We ran ωB97X-D3(BJ) on gaseous Co(SiCl3)(CO)3⁺ (doublet, cation of: tricarbonyl(trichlorosilyl)cobalt) and found that its Hirshfeld spin population on each carbonyl ligand is 0.01.